r²SCAN run on Pd4GeSi (P4/mmm) finished: heat of formation = -0.54 eV atom⁻¹
r²SCAN run on NiAuCu2 (R3m) finished: heat of formation = 0.14 eV atom⁻¹